{"formula": "hafnium disilicide (HfSi2)", "sg": "Cmcm, orthorhombic", "case": "isolated [100] nanowire with a diameter of 0.92 nm, made, Hf5Si10 per period, 15 atoms in total", "xc": "r2SCAN", "remark": "not checked against measurements; partly reconstructed from the ideal cut; magnetic here, unlike the bulk, perhaps spuriously", "E − E_bulk per atom at 0 K [eV per atom]": 0.827, "energy relative to bulk, normalised to the nominal surface area (T = 0 K) [J/m^2]": 1.88}